Computed values

formula	space group	case	functional	result
Zr2Ti3NbN6	Pmm2, no. 25	neutral V_{Zr} (site 2 of 2), 48-atom cell	mBEEF	density of states within about 0.4 eV of the Fermi level 0.389 states/eV per atom
V3MnIr4	Cmmm	Ru substituting for Ir (site 2 of 2), 1 in 16	DFT-PBEsol	lattice constant a 7.179 Å; lattice constant b 7.682 Å; lattice constant c 3.842 Å; mean distance from the doped site to its 12 nearest neighbours 2.660 Å; change in volume per atom -0.114 %
WMoCu2Al8	P312, no. 149	neutral V_{Cu} (next to 9 Al and 3 Mo), 36-atom cell	r2SCAN+SOC	density of states within about 0.4 eV of the Fermi level 0.542 states/eV per atom
TiTaIr2Co4	P4mm	Fe substituting for Ir, 1 in 8	DFT-r2SCAN	density of states within about 0.4 eV of the Fermi level 0.687 states/eV per atom; spin polarisation near the Fermi level -67.16 %; net spin moment of the cell 18.58 μB; largest spin moment on one atom 2.591 μB